Calculated properties

Formula  System  Theory  Remark  s-orbital spin population in the atom's PAW sphere [electrons]  Atomic p spin population (PAW sphere) [electrons]  nd↑ − nd↓ in the atom's PAW sphere [electrons]
low-density non-crystalline InGaZnO₄ (mass density 5.53 g/cm³)  In atom (neighbours O at 2.01, 2.14 and 2.23 Å; nearest metal Zn at 2.61 Å; 2.96 Å from the defect) with the most spin in its sphere at an O vacancy holding one H (charge 0; as H on metal; the missing O was bonded to 3 In and 1 Ga; nearest metals Ga at 1.9 Å, In at 2.6 Å, In at 2.6 Å, In at 3.2 Å and Ga at 3.2 Å)  HSE06 on r²SCAN geometries  a learned potential made the glass; this form is never the stable one in HSE06  0.172  0.099  0.003